{"compound": "InZn2Mg5", "space_group": "No. 69", "method": "r²SCAN", "density of states within about 0.4 eV of the Fermi level [states/eV per atom]": 0.351}
{"compound": "Zn2NiPd3", "space_group": "No. 65", "system": "(010) surface plane, 6.3 Å thick film", "method": "PET-OMat-S (machine-learned potential)", "surface energy [J/m²]": 1.33}
{"compound": "Ca4Pt4Si3Ge", "space_group": "R3", "method": "GGA-PBEsol", "volume [Å³ per atom]": 21.2}
{"compound": "Au2TaZr7C4As2", "space_group": "No. 8", "system": "far configuration", "method": "OFR2", "density of states within about 0.4 eV of the Fermi level [states/eV per atom]": 0.527}
{"compound": "Al7P2As5", "space_group": "No. 44", "system": "neutral As vacancy (site 3 of 3), 28-atom supercell, elemental reference states", "method": "r²SCAN", "formation energy [eV]": 4.47}
{"compound": "CuKTe", "space_group": "No. 194", "system": "(11-20) surface plane, 6.6 Å thick film", "method": "r²SCAN", "calculated smallest direct gap [eV]": 2.146}
{"compound": "CuF3", "system": "neutral Cu vacancy in a sheet, 32-atom cell", "method": "GGA-PBEsol", "remark": "doubtful: two programs disagree under PBEsol", "net spin moment of the cell [μB]": 11, "largest spin moment on one atom [μB]": 1.095}
{"compound": "Hf3SiC", "space_group": "No. 63", "system": "(110) surface plane, 6.5 Å thick film", "method": "BEEF-vdW", "density of states within about 0.2 eV of the Fermi level [states/eV per atom]": 0.736}
{"compound": "MgAg2SnS4", "space_group": "P-42m", "system": "As substituting for S, 1 in 16", "method": "r²SCAN+D3(BJ)-ATM", "net spin moment of the cell [μB]": 1, "largest spin moment on one atom [μB]": 0.308}
{"compound": "Pt2VSSe5", "space_group": "No. 8", "method": "r²SCAN+D3(BJ)", "formation energy [eV per atom]": -0.56}
{"compound": "Cr2NbSe6", "space_group": "No. 12", "system": "2D slab, 2 ML", "method": "r²SCAN", "work function [eV]": 5.83}
{"compound": "ScYCS", "space_group": "No. 186", "method": "GGA-PBEsol", "lowest optical phonon at the zone centre (negative if imaginary) [cm⁻¹]": 83.12}
{"compound": "Al2InSb3", "space_group": "No. 9", "system": "(010) surface plane, 6.7 Å thick film", "method": "GGA-PBEsol", "electron affinity [eV]": 4.73}
{"compound": "LaCaNaF6", "space_group": "No. 143", "system": "neutral F vacancy (next to 1 Ca, 8 F, 2 La and 1 Na), 27 atoms/cell", "method": "r²SCAN", "net spin moment of the cell [μB]": 1, "largest spin moment on one atom [μB]": 0.087}
{"compound": "PdNb6Ta5", "space_group": "No. 71", "system": "(001) surface plane, 20.6 Å thick film", "method": "MACE-MPA-0 (machine-learned potential)", "surface energy [J/m²]": 2.35}
{"compound": "CoIr4", "system": "slab cut parallel to the (0001) plane, roughly 11 Å in thickness, a {111} face of the cubic parent, outermost iridium substituted with ruthenium", "method": "HSE", "remark": "doubtful", "work function [eV]": 5.20}
{"compound": "SnInCuTe2Se2", "space_group": "No. 1", "method": "HSE", "volume [Å³ per atom]": 30.2}
{"compound": "yttrium sulfide", "space_group": "No. 62", "system": "(010) surface plane, 5.7 Å thick film", "method": "r²SCAN+D3(BJ)", "electron affinity [eV]": 3.66}
{"compound": "potassium hexachlorotechnetate", "system": "slab cut parallel to the (111) plane, ca. 11 Å thick, outermost potassium exchanged for cesium", "method": "vdW-DF3-opt1", "work function [eV]": 4.98}
{"compound": "Al5PdRh4", "space_group": "No. 123", "system": "neutral Pd vacancy, 40 atoms/cell", "method": "GGA-PBEsol", "density of states within about 0.4 eV of the Fermi level [states/eV per atom]": 0.300}
{"compound": "Ni3CuCo4P4", "space_group": "No. 121", "method": "vdW-DF2", "density of states within about 0.4 eV of the Fermi level [states/eV per atom]": 0.424}
{"compound": "BaPtAuAs2", "space_group": "Cmme", "system": "Rb substituting for Ba, 1 in 6", "method": "r²SCAN", "lattice constant a [Å]": 6.516, "lattice constant b [Å]": 6.518, "lattice constant c [Å]": 10.32, "mean distance from the doped site to its 18 nearest neighbours [Å]": 3.527, "change in volume per atom [%]": -0.193}
{"compound": "CrCeS3", "space_group": "No. 62", "system": "(010) surface plane, 3.7 Å thick film", "method": "GGA-PBEsol", "remark": "doubtful: the gap is so narrow that the bands may be crossed or inverted", "calculated band gap [eV]": 0.13}
{"compound": "SnPbBi2O6", "space_group": "No. 146", "method": "mBJ", "electron effective mass [electron masses]": 1.00}